Calculated properties

OH-terminated α-cristobalite SiO2(101) bearing 4.9 single Si–OH groups per square nanometer, F atom (in F4W; bonded to W; one of 2 alike) of the adsorbed product of the step O-H* + O-WF5* → (O)2WF4* + HF (earlier: WF6 binds at O-H and loses F as HF), coverage 0.61 per nm²
functional: r2SCAN ΔSCF on r2SCAN+rVV10 geometries
remark: not checked against measurements; the product may have lower forms; less sure, as electrons probably drifted into a level that the hole pulls down
core-level F 1s binding-energy shift (relative to F bonded to W in gaseous WF6): -1.96 eV
final-state (screening) part of the F 1s shift (relative to F bonded to W in gaseous WF6): -0.96 eV

Ge(100)-(2×1), with one H on each dimer atom, etch step (*Ge)2(*GeH)Ge(OH) + H2O(g) + H2O(g) → (*Ge)(*GeH)Ge(OH)2 + *GeH + H2O(g) (H2O breaking the Ge-Ge back bond, with a second H2O as the proton's relay), 1.28 nm² cell
functional: HSE06-D3(BJ)//r2SCAN+rVV10 with a ωB97M-V cluster correction
remark: not checked against measurements
co-adsorption energy of both molecules before reaction (negative if bound): -0.94 eV
reaction energy (from the separated reactants to the separated products): 0.47 eV
reaction energy (from the separated reactants to the adsorbed products, before desorption): -0.01 eV
desorption energy of the gaseous product: 0.48 eV

anatase TiO2 (I4_1/amd), manganese incorporated on the titanium sublattice, net spin 2 μB at charge +1 and 3 μB at charge 0
functional: HSE06 + one-dimensional multiphonon theory
remark: the same atoms are lower as another defect; the spin is unsure; may be a broken-symmetry spin state; other routes probably dominate; such values missed their lab check badly, and real capture can be far faster
direct multiphonon capture cross-section at 300 K (electron capture at charge +1): 2e-21 cm²
direct multiphonon capture cross-section at 150 K (electron capture at charge +1): 4.8e-22 cm²
direct multiphonon capture cross-section at 450 K (electron capture at charge +1): 1.1e-20 cm²
direct multiphonon capture coefficient at 300 K (electron capture at charge +1): 2.5e-14 cm³/s
activation energy of the capture cross-section near 300 K (electron capture at charge +1): 0.09 eV

monoclinic ZrO2, pair made of hafnium incorporated on the zirconium sublattice and silicon incorporated on the zirconium sublattice, charge -1, spin 1/2, about C1 symmetry, nucleus: Hf with 7 O at 2.04 to 2.26 Å, part of the defect, 3.45 Å from the atom with the most spin
functional: DD-PBE0 on HSE06 geometries
remark: the isotropic part lacks core polarization
isotropic ¹⁷⁷Hf hyperfine coupling a: 15.0 MHz
axial ¹⁷⁷Hf hyperfine coupling b (A∥ = a + 2b): 1.01 MHz

non-crystalline In–Ga–Zn oxide with [In]:[Ga]:[Zn] = 2:1:1, O atom (bonded to 1 In, 1 Ga and 2 Zn; to 1 In, 1 Ga and 1 Zn without the defect; 2.68 Å from the defect) at an O vacancy (charge 0; the missing O was bonded to 1 In and 2 Ga; nearest metals Ga at 1.1 Å, Ga at 1.7 Å, In at 2.6 Å, In at 3.0 Å and Zn at 3.3 Å)
functional: HSE06 on r2SCAN geometries
remark: such values missed their lab check; a learned potential made the glass
quadrupole coupling C_Q of ¹⁷O: 3.03 MHz

clean InP(111)A-(2×2) surface, reaction SiH4(g) → SiH3* + H* (dissociative adsorption; SiH3 goes to the P atom and H to the In atom) at two bonded surface atoms (bare In and bare P), 1.80 nm² cell
functional: rev-vdW-DF2//r2SCAN+rVV10
remark: not checked against measurements
adsorption energy before reaction (negative if bound): -0.20 eV
reaction energy (from the separated reactants to the product): 0.07 eV
reaction energy (from the separated reactants to the product, at the best site found): -0.29 eV

aqueous equilibrium [Pt(SO4)(H2O)3] + SO4²⁻ ⇌ [Pt(SO4)2(H2O)2]²⁻ + H2O, ligand, in any protonation state: sulfate
functional: LC-ωPBE-D3(BJ)/SMD//B3LYP-D4 with no outer waters
remark: the same calculation in ωB97M-V/SMD missed its lab check; the method's mean absolute error on like measurements is 10.4 log units
log10 of the binding constant at 25 °C: 10.5

a regular O atom (as a self-trapping site) near the interface of SiO2 on the polar faces of 4H-SiC (model 3), 1.1 Å into the amorphous SiO2 from interface 1, the Si face, (0001), of 4H-SiC against SiO2, at a site bonded to 2 Si
functional: DFT-HSE06
remark: one site in one model
net spin moment (charge state 0): 0.00 μB

Cl adatom on single-layer 1T-HfS2
functional: HSE06//r2SCAN+rVV10
remark: the same calculation in r2SCAN+rVV10 missed its lab check on barriers
hopping diffusion barrier in the easiest direction: 0.205 eV

amorphous oxide of In and Ga in the atomic ratio 1:1, Ga atom (bonded to 4 O; 3.91 Å from the defect) at an O vacancy (charge 0; the missing O was bonded to 1 In and 2 Ga; nearest metals Ga at 1.4 Å, In at 1.9 Å, Ga at 2.2 Å, In at 3.6 Å and Ga at 3.7 Å)
functional: HSE06 on r2SCAN geometries
remark: such values missed their lab check; a learned potential made the glass
quadrupole coupling C_Q of ⁷¹Ga: -10.7 MHz

Cl on O's site in amorphous In-Ga oxide (In:Ga = 1:5), mean over sites
functional: DD-PBE0
remark: a learned potential made the glass; not checked against measurements; some of its traps are shallow in r2SCAN, and may ionise in a larger cell
transition level below conduction band (+1/-1): -0.05 eV

initially bare Rh(111), after adsorbing 12.1 O per nm², removal of one surface atom as RhO2(g), 0.75 nm² cell
functional: rev-vdW-DF2//r2SCAN+rVV10
remark: not checked against measurements; a rebuilt layer, which a real surface needn't reach; an upper bound; r2SCAN+rVV10's magnetism here may be an artefact
removal energy (at the easiest site found, with any ligands taken from the surface): 5.53 eV

β-Si3N4(0001) with surface densities of 6.0 nm⁻² for NH2 and 6.0 nm⁻² for NH, band of the antisymmetric N-H stretch of weakly hydrogen-bonded NH2 bonded to Si (3 modes per cell) at the reacting site before the step N-H* + SiPh(OMe)3 → N-SiPh(OMe)2* + MeOH, 1.5 nm² cell
functional: DFT-PBEsol
remark: such values missed their lab check in r2SCAN+rVV10
harmonic wavenumber (intensity-weighted mean): 3509 cm-1

Ga dangling bond back-bonded to three As atoms near the HfO2/GaAs(110) interface, 1.0 Å into the GaAs from interface 1, the upper (110) face of GaAs against HfO2, total charge 0, reaction: Ga• + H2O → Ga-OH + H
functional: RPBE
remark: one path at one site in one model; the released atom ends up bonded, not free; may include a change elsewhere in the stack; not checked against measurements
energy of the transition state relative to the neutral dangling bond alone and H2O in the gas: 1.46 eV
energy of the final state relative to the neutral dangling bond alone and H2O in the gas: 0.37 eV

Ru(0001) with hcp-site O at one-quarter-monolayer coverage in a (2×2) arrangement, band of the rock of CH3 bonded to C (mixed with the C-C stretch of CH bonded to two C and Pt; the lower in wavenumber of 2 such; one mode per cell) at the reacting site after the step Pt(MeCp)Me3 → Pt(MeCp)Me2* + Me*, 1.0 nm² cell
functional: r2SCAN+rVV10
remark: the product may have lower forms
share of the named motion in the band: 50 %

MoS2 (molybdenum sulfide), struck Mo lattice atom, 2H polytype, bonded to 6 S, 150-atom cell at 0 K, at r2SCAN+rVV10's lattice, kicked about 3° off [10-10], 65° from pointing at a bonded neighbour, on a line that passes 1.4 Å from the Mo atom 2.8 Å ahead, one trajectory after a recoil of 51.4 eV
functional: r2SCAN molecular dynamics
distance of the struck atom from its site (at 69.03 fs): 3.87 Å
distance of the struck atom from its site (at 103.77 fs): 4.01 Å
distance of the struck atom from its site (at 150.85 fs): 3.90 Å
distance of the struck atom from its site (at 228.98 fs): 3.12 Å
distance of the struck atom from its site (at 340.24 fs): 3.71 Å
distance of the struck atom from its site (at 509.25 fs): 3.19 Å

CH3O on the (110) surface of molybdenum precovered with 2.9 (CH3)3CN species per nm², 1.75 nm² cell
functional: rev-vdW-DF2
net Bader charge on the adsorbate: -0.64 e
work function change on adsorption: -0.17 eV
highest harmonic wavenumber of the adsorbate: 3023 cm-1

Si (Fd-3m), Ni substituting for Si at the 90° Shockley partial, Burgers vector 1/6⟨112⟩, line along ⟨110⟩, glide plane (111), core structure: glide set, with the single-period reconstruction, one defect per 15.4 Å of line
functional: DFT-r2SCAN
distance from Ni to its nearest atom (at the core, charge 0): 2.21 Å
Löwdin charge of Ni (at the core, charge 0): 0.53 e
distance of its best site from the core's centre (charge 0): 1.1 Å
excess Voronoi volume of its best site in the clean core (charge 0): -1.2 %

RhSi (rhodium silicide) (Pnma), one C atom captured by the Si monovacancy, C next to 5 Rh
functional: RPBE on rescaled r2SCAN geometries
remark: not checked against measurements
binding energy of interstitial C to the vacancy (positive if they attract, without zero-point energy): 1.85 eV
binding energy of interstitial C to the vacancy (positive if they attract, with zero-point energy from r2SCAN): 1.90 eV

exchange reaction SiHCl2CH3(g) + Al(CH3)3(g) → SiHCl(CH3)2(g) + Al(CH3)2Cl(g)
functional: transition-state theory with Eckart tunneling on r2SCAN-D4//ωB97X-D3(BJ)
remark: not checked against measurements
log10 of the rate constant in cm³ molecule⁻¹ s⁻¹ (100 °C, high-pressure limit): -25.0
log10 of the rate constant in cm³ molecule⁻¹ s⁻¹ (200 °C, high-pressure limit): -23.0
log10 of the rate constant in cm³ molecule⁻¹ s⁻¹ (300 °C, high-pressure limit): -21.7
log10 of the rate constant in cm³ molecule⁻¹ s⁻¹ (400 °C, high-pressure limit): -20.7

MoN (molybdenum nitride) (Pnma), iron diffusing interstitially, axes b < c < a
functional: DFT-r2SCAN
Bader charge of Fe (in the lowest state): 0.42 e
magnetic moment of Fe (in the lowest state): 0 μB
relaxation volume (in the lowest state): 11.6 Å³
shortest Fe-N distance (in the lowest state): 1.79 Å

CdTe (cadmium telluride), pair made of sodium incorporated on the cadmium sublattice and hydrogen at an interstitial site, charge 0, C3v symmetry, local vibrational mode: the 2nd highest of 4, a bend or wag of H across its bond to Te, 2-fold degenerate
functional: DFT-r2SCAN
share of the mode's kinetic energy (on the defect's H): 0.98

α-Al2O3 (R-3c), N on O's site next to Zn on Al's site, charge 0, spin 1, about C1 symmetry, nucleus: O with 4 Al at 1.85 to 2.01 Å, 2.63 Å from the atom with the most spin
functional: r2SCAN on HSE06 geometries
quadrupole coupling eQVzz/h of ¹⁷O: 1.83 MHz
net spin on the atom (in its Voronoi cell): 0.049 electrons

HfO2 with an interfacial layer of SiO2 on Si0.75Ge0.25(001) strained to match silicon, O atom (bonded to 2 Si at 1.61 to 1.64 Å with an angle of 128°; 3.8 Å from the defect's centre; 0.9 Å into the amorphous SiO2 from the Si0.75Ge0.25/SiO2 interface at the channel's upper face) at P on Si's site with added H (charge 0; 1.9 Å into the Si0.75Ge0.25 from the Si0.75Ge0.25/SiO2 interface at the channel's upper face) in a stack
functional: PBEsol ΔSCF on HSE06 geometries
remark: atoms' shifts narrowly missed their lab check; one small model of the interface; the alloy is an ordered stand-in
core-level O 1s binding-energy shift (relative to the same atom without the defect): -0.15 eV
initial-state part of the O 1s shift (relative to the same atom without the defect): -0.10 eV
final-state (screening) part of the O 1s shift (relative to the same atom without the defect): -0.05 eV

missing O atom with 2 Cl atoms added, near the boundary of amorphous SiO2 on amorphous InGaZnO4, 1.3 Å into the amorphous InGaZnO4 from interface 1
functional: HISS
remark: one site in one model; a lower structure may be missing; includes a wider rearrangement of the stack; not checked against measurements
binding energy (positive if bound) relative to 2 free Cl atoms (charge +2 before and after): 2.07 eV
binding energy (positive if bound) relative to 2 free Cl atoms (Fermi level at the VBM of amorphous InGaZnO4): 2.07 eV
binding energy (positive if bound) relative to 2 free Cl atoms (Fermi level at mid-gap of amorphous InGaZnO4): 2.07 eV

monoclinic HfO2 (P21/c), Nb on Hf's site next to interstitial H, net spin 0 μB at charge 0 and 1 μB at charge -1
functional: r2SCAN + one-dimensional multiphonon theory with HSE06 coupling
remark: from an extrapolated curve; such values missed their lab check badly, and real capture can be far faster
direct multiphonon capture cross-section at 300 K (electron capture at charge 0): 7.9e-15 cm²

F-decorated V_N near the interface between SiO2 and GaN(1-100), 0.5 Å into the GaN from interface 1
functional: DFT-HSE06
remark: one site in one model
net spin moment (charge state +1): 1 μB
length of the F atom's shortest bond, to Si (charge state +1): 1.693 Å
intrinsic atomic orbital (IAO) charge of the F atom (charge state +1): -0.46 e
largest Hirshfeld spin of one atom, on Ga (charge state +1): 0.28 μB

HfCp(NMe2)3 adsorbed on hydroxylated wurtzite ZnO(0001), with 5.6 bridging OH per nm², coverage 0.92 per nm², intact
functional: r2SCAN+rVV10
remark: partly dissociated, with a bond stretched by over 18%; the slab has an unscreened polarization field; a bond of the surface opens
net Bader charge on the adsorbate: 0.08 e
vacuum level shift on adsorption: 1.92 eV

shorted capacitor of tetragonal (P42/nmc) Hf0.5Zr0.5O2 (100) between O-ended RuO2(100) electrodes, 8 cation planes thick, ordered alloy, clamped to the polar phase's lattice, pseudocubic indices, fourfold axis in the plane along the polar phase's long axis, rutile RuO2 strained to fit the film, abrupt single-domain model, at the narrower of its two interfaces
functional: r2SCAN+rVV10
remark: not checked against measurements; an electrode reconstructed; the film reconstructed here
areal density of contacts from the film's O to the electrode's Ru: 8.8 per nm²
shortest length of contacts from the film's O to the electrode's Ru: 1.94 Å
mean length of contacts from the film's O to the electrode's Ru: 2.00 Å
areal density of contacts from the film's Zr to the electrode's O: 6.3 per nm²
shortest length of contacts from the film's Zr to the electrode's O: 2.01 Å
mean length of contacts from the film's Zr to the electrode's O: 2.16 Å

4H-SiC (P63mc), Mg on Si's site next to N on C's site, 4H polytype, charge 0, spin 1/2, on the hexagonal site of C and the quasi-cubic site of Si, about C1 symmetry, nucleus: N with 3 Si at 1.82 to 1.83 Å and 1 Mg at 2.07 Å, part of the defect, 3.48 Å from the atom with the most spin
functional: PBEsol on HSE06 geometries
isotropic ¹⁴N hyperfine coupling a: 0.14 MHz
axial ¹⁴N hyperfine coupling b (A∥ = a + 2b): 0.52 MHz
quadrupole coupling eQVzz/h of ¹⁴N: -2.10 MHz
net spin on the atom (in its Voronoi cell): 0.007 electrons

wurtzite AlN (P63mc), Hf on Al's site next to O on N's site, charge -1, spin 1/2, about Cs symmetry, nucleus: Al with 3 N at 1.94 to 1.96 Å, 2.7 Å from the atom with the most spin
functional: PBEsol on HSE06 geometries
remark: the isotropic part lacks core polarization
isotropic ²⁷Al hyperfine coupling a: -51.2 MHz
axial ²⁷Al hyperfine coupling b (A∥ = a + 2b): -4.78 MHz

isolated Pt adatom on Cu(111) under 3% biaxial tensile strain
functional: transition-state theory on PBEsol with r2SCAN+rVV10's prefactor
remark: not checked against measurements; only a scale, as the barrier is under 3 kT
rate per path of hopping in the easiest direction (25 °C): 1.6e+11 s⁻¹
rate per path of hopping in the easiest direction (100 °C): 2.6e+11 s⁻¹
rate per path of hopping in the easiest direction (250 °C): 4.7e+11 s⁻¹
rate per path of hopping in the easiest direction (400 °C): 6.5e+11 s⁻¹